First-principles data

* HfPdAg (I4mm), +0.5% uniaxial strain along [110]: DFT (PBEsol) near-Fermi-level density of states (DOS, window half-width ≈ 0.2 eV) 0.374 states/eV per atom, mean magnitude of the group velocity on the Fermi surface 5.267 10⁵ m/s, ΔE vs. the undeformed cell 0.306 meV/atom, σ (uniaxial, tension positive) 1.221 GPa